| crystal | space group | case | functional | remark | result |
|---|---|---|---|---|---|
| homogeneous gas reaction in which IrCl3 oxidatively adds SiH2Cl2 to afford IrH(SiHCl2)Cl3 | - | - | PBE0-D3(BJ)//ωB97X-D3(BJ) | the same calculation in ωB97M-V missed its lab check on transition metals' reaction enthalpies; a species has a lower, rearranged form; strong spin-orbit coupling is left out; a species is a high-lying triplet, not what would really form | reaction enthalpy at 298 K -116.6 kJ/mol |
| wurtzite AlN with 4.17% Si on the cation sublattice and 4.17% C on the anion sublattice | - | stress-free, one Al46Si2C2N46 SQS, homogeneous ferroelectric reversal along the path through the layered-hexagonal nonpolar reference | DFT (PBEsol) | not checked against measurements | switching barrier 212.8 meV per formula unit; energy of the reversed state relative to the start, with the dopants left in place 0.9 meV per formula unit; spontaneous polarization (half the charge switched along c) 135.5 μC/cm² |
| gas-phase ion-pair formation e⁻ + AlMe2(Me-amd) → AlMe2⁺ + Me-amd⁻ + e⁻ | - | Me-amd: N,N'-dimethylacetamidinato | CCSD(T)//ωB97X-D3(BJ) | not checked against measurements | thermochemical threshold energy at 0 K 9.62 eV |
| θ-TaN | P-6m2 | Pd on Ta's site next to a vacancy of Ta, in the lowest form on its migration path | RPBE | a rival form or path lies close; not checked against measurements | lowest principal value of the elastic dipole (positive if it expands the crystal) -19.7 eV; middle principal value of the elastic dipole (positive if it expands the crystal) 2.7 eV; highest principal value of the elastic dipole (positive if it expands the crystal) 3.1 eV |
| amorphous InGaZnO4 surface carrying 6.9 × 10¹⁴ OH/cm² | - | band of the O-H stretch of OH bonded to Ga (one mode per cell) at the reacting site after the step O-H* + O-AlMe2* → (O)2AlMe* + CH4 (earlier: AlMe3 monomer binds at O-H and loses Me as CH4), 1.2 nm² per periodic cell | r²SCAN+rVV10 | one small patch, and a learned potential made the glass; noisy force constants; the product may have lower forms | Cartesian force constant between the bond's two atoms (along the bond) 50.1 eV/Å² |
| amorphous oxide of Ga and Zn in the atomic ratio 5:1 | - | Zn atom (neighbours O at 1.87, 1.98, 2.00 and 2.47 Å; nearest metal Zn at 2.87 Å; 3.32 Å from the defect) at an O vacancy (charge +2; the missing O was bonded to 3 Ga; nearest metals Ga at 2.3 Å, Ga at 2.3 Å, Ga at 2.9 Å, Ga at 3.0 Å and Zn at 3.3 Å) | LAK on r²SCAN geometries | such values missed their lab check; a learned potential made the glass; includes a lasting rearrangement of the glass | quadrupole coupling C_Q of ⁶⁷Zn 42.9 MHz; field-gradient asymmetry η 0.61 |
| (10-10) face of AlN with all outermost Al singly NH2-terminated and all outermost N singly H-terminated | - | reaction N-AlMeCl* + NH2 → N-AlMe(NH2)* + Cl (ligand's substitution by a radical; following N-H* + AlMe2Cl → N-AlMeCl* + CH4; the grafted Al is bonded to one N and one NH2 of the surface), A_cell = 0.93 nm² | rev-vdW-DF2//r²SCAN+rVV10 | not checked against measurements; no other adsorption site was searched | adsorption energy before reaction (negative if bound) -0.21 eV |
| ordered Ga0.25Al0.75P | P-43m | zirconium-for-aluminum substitution, ordered alloy | hybrid DFT (HSE06) | less sure for a partly filled d or f shell; this method missed its lab check | transition level above valence band (+1/0) 1.60 eV; transition level below conduction band (+1/0) 0.70 eV |
| SiH2I adsorbed on Si-terminated TaSi2(10-12) precovered with 17.7 Ta per nm² | - | 1.53 nm² cell | rev-vdW-DF2 | a bond is so stretched that an adsorbate may be little more than its pieces; an adsorbed state may be short-lived; the layer has a lower arrangement that the search missed | shortest bond from adsorbate Si to surface Ta 2.61 Å; shortest bond from adsorbate H to surface Ta 1.95 Å; Si-H bond length within the adsorbate 1.86 Å; Si-I bond length within the adsorbate 2.51 Å |
| ordered Ga0.75Al0.25P | P-43m | oxygen-for-phosphorus substitution, ordered alloy | DD-RSH-CAM | a charge may not be stable; this method missed its lab check | transition level above valence band (+1/0) 1.52 eV; transition level below conduction band (+1/0) 0.86 eV; transition level above valence band (0/-1) 1.54 eV; transition level below conduction band (0/-1) 0.84 eV |
| hexagonal La2O3 | P-3m1 | Ge on La's site next to Ge on La's site, in its lowest form at each charge | hybrid DFT (HSE06) | its two charges lie on unlike sites or axes; not checked against measurements | transition level above valence band (0/-2) 3.61 eV; pressure coefficient of the transition level's height above the valence band (0/-2) 52 meV/GPa; pressure coefficient of the transition level's depth below the conduction band (0/-2) -47 meV/GPa |
| monoclinic HfO2 | P21/c | Zr on Hf's site next to Zr on Hf's site, charge -1, spin 1/2, about C1 symmetry, nucleus: O with 2 Hf at 2.11 to 2.25 Å and 2 Zr at 2.15 to 2.21 Å, 2.21 Å from the atom with the most spin | hybrid DFT (HSE06) | - | isotropic ¹⁷O hyperfine coupling a 0.73 MHz; axial ¹⁷O hyperfine coupling b (A∥ = a + 2b) -6.15 MHz; quadrupole coupling eQVzz/h of ¹⁷O 0.32 MHz; field-gradient asymmetry η 0.78; net spin on the atom (in its Voronoi cell) 0.075 electrons; net p spin on the atom (in its PAW sphere) 0.015 electrons |